First-principles data

- KNiAu3C6N6 [P312], neutral interstitial hydrogen atom, simulation box of 34 atoms: DD-r²SCANH calculated E_gap (HOMO-LUMO) 1.251 eV, total spin moment per cell 3 μ_B, max. atomic spin moment m_s 1.760 μ_B